Simulation summary

Within r2SCAN+rVV10, non-crystalline Ge45Se39Te16 (remark: a learned potential made the glass) is found to have a mass density ρ_m of 4.895 g/cm³, a Young modulus of 25.1 GPa, an average coordination number of 2.90, an average nearest-neighbor bond length of 2.525 angstrom and a formation energy per atom of -0.0881 eV/atom.
amorphous Mo73Y27 was studied in r2SCAN (remark: a learned potential made the glass), where its mass density ρ_m equals 7.827 g/cm³, its average coordination number equals 12.5, its average nearest-neighbor bond length equals 3.060 angstrom and its formation energy per atom equals 0.352 eV/atom.
Within r2SCAN+rVV10, non-crystalline La0.62Hf0.38OxNy (N/(N+O) = 0.1) (remark: a learned potential made the glass) is found to have a mass density ρ_m of 7.355 g/cm³, a Young modulus of 93.3 GPa, an average coordination number of the cations of 6.37, an average nearest-neighbor bond length of 2.347 angstrom and a formation energy per atom of -3.51 eV/atom.
Within r2SCAN+rVV10, amorphous Si57Mg43 oxynitride with 43% N (remark: a learned potential made the glass) is found to have a mass density ρ_m of 2.869 g/cm³, a Young modulus of 147 GPa, an average coordination number of the cations of 4.28, an average nearest-neighbor bond length of 1.868 angstrom and a formation energy per atom of -2.15 eV/atom.